DFT results

| compound | case | method | remark | result |
|---|---|---|---|---|
| oxygen in-diffusion at Pd(111) | 5.0 oxygen adatoms per square nanometer (3 per cell), all left on the surface but the most weakly bound, which moves from its best surface site to its best buried site no deeper than 2.15 Å | RPBE + harmonic transition-state theory on rescaled rev-vdW-DF2 geometries and vibrations | not checked against measurements | log10 k (k in s⁻¹) at 200 °C 1.6; log10 k (k in s⁻¹) at 300 °C 3.6; log10 k (k in s⁻¹) at 400 °C 4.9 |
| phosphorus in-diffusion at W(110) | 1.8 P/nm², surface → subsurface (2.15–4.3 Å), most stable sites | rev-vdW-DF2 + harmonic transition-state theory | not checked against measurements; the saddle leads to a state with a displaced host atom | log10 k (k in s⁻¹) at 200 °C -78.4; log10 k (k in s⁻¹) at 300 °C -62.6; log10 k (k in s⁻¹) at 400 °C -51.5 |
| nitrogen in-diffusion at Ru(10-10) | weakest-bound of 3 N adatoms per supercell (4.3 atoms/nm²), from its preferred subsurface site in the top 2.15 Å to its preferred site 2.15 to 4.3 Å below the surface, others still adsorbed | r2SCAN+rVV10 + harmonic transition-state theory on rescaled rev-vdW-DF2 geometries and vibrations | not checked against measurements | log10 k (k in s⁻¹) at 200 °C -11.6; log10 k (k in s⁻¹) at 300 °C -7.4; log10 k (k in s⁻¹) at 400 °C -4.4 |
| HfSiO4 glass | reaction Hf-O + CH3OH → Hf-OCH3 + H-O of one molecule with one Hf-O bond, attack at the Hf of one HfO6 unit, 1.87 Å bond picked for low final-state energy, leaving O shared by 2 Hf with a bridging angle of 149° | transition-state theory on r2SCAN+rVV10 | not checked against measurements; a learned potential made the glass; other bonds change too; the search is unsure in glasses with a metal; the attacked bond doesn't fully break; no tunnelling or back reaction | log10(k/s⁻¹) at 400 °C, with the molecule already next to the bond 11.2; log10 of the reaction rate per bond in s⁻¹ at 400 °C, in equilibrium with the gas at 1 bar 3.9; log10(k/s⁻¹) at 900 °C, with the molecule already next to the bond 12.1; log10 of the reaction rate per bond in s⁻¹ at 900 °C, in equilibrium with the gas at 1 bar 3.7 |
| diffusion of subsurface N toward the stepped Rh(211) surface | N coverage 1.4 nm⁻², lowest-energy subsurface site (depth ≤ 2.15 Å) → lowest-energy adsorption site | RPBE + harmonic transition-state theory on rescaled rev-vdW-DF2 geometries and vibrations | the same calculation in rev-vdW-DF2 missed its lab check | log10 k (k in s⁻¹) at 200 °C 11.0; log10 k (k in s⁻¹) at 300 °C 11.3; log10 k (k in s⁻¹) at 400 °C 11.6 |
| upward diffusion of subsurface oxygen at the Si/Ti-terminated (0001) facet of Ti5Si3 | O coverage 4.2 atoms/nm² (2 per cell), most weakly bound atom moving from its most stable subsurface site (depth ≤ 2.15 Å) to its most stable surface site, the rest staying adsorbed | rev-vdW-DF2 + harmonic transition-state theory | not checked against measurements; the saddle leads to a state with another adatom moved | log10 k (k in s⁻¹) at 200 °C -15.9; log10 k (k in s⁻¹) at 300 °C -10.9; log10 k (k in s⁻¹) at 400 °C -7.3 |
| inward diffusion of F at the N-terminated ε-TaN(10-11) surface | the most weakly bound atom of an adsorbed layer of 4.8 F atoms/nm² (4 per cell), with the others left on the surface, from its most stable site on the surface to that up to 2.15 Å deep | BEEF-vdW + harmonic transition-state theory on rescaled rev-vdW-DF2 geometries and vibrations | not checked against measurements; the saddle leads to a state with a displaced host atom | log10 k (k in s⁻¹) at 200 °C -32.7; log10 k (k in s⁻¹) at 300 °C -24.7; log10 k (k in s⁻¹) at 400 °C -19.1 |
| F diffusion into the Si-terminated PtSi(011) surface | b<a<c axes, the most weakly bound of 4 adsorbed F atoms per cell (5.1 atoms/nm²), the others staying on the surface, from the minimum-energy site in the 0–2.37 Å depth range to the minimum-energy site in the 2.37–4.73 Å depth range | BEEF-vdW + harmonic transition-state theory on rescaled rev-vdW-DF2 geometries and vibrations | not checked against measurements | log10 k (k in s⁻¹) at 200 °C -7.2; log10 k (k in s⁻¹) at 300 °C -3.7; log10 k (k in s⁻¹) at 400 °C -1.3 |